Simulation summary

compound; symmetry; case; theory; remark; surface energy [J/m²]
Pt3Pd2; I4/mmm; (110) surface, 7.8 Å film; HSEsol; doubtful: it includes the strain energy of another functional's geometry; 2.05
(100)-oriented tetragonal As2 Ba1 Fe1 Mn1 surface; I4̄m2, #119; 7.9 Å thick; DFT (r2SCAN); -; 0.83
InGa3AsSb3; Cm; (010) surface, 13.8 Å film; DFT-PBEsol; -; 0.42
TiRuSi; Pnma; (010) surface, 7.9 Å film; DFT (LDA); doubtful: it includes the strain energy of another functional's geometry; 2.83